First-principles data

## C4H10O3S in P21/c
r2SCAN+rVV10 results
energy above the ground-state hull: 179 meV atom⁻¹
cohesive energy (E_coh): 4.08 eV per atom
calculated density: 1.52 g/cm³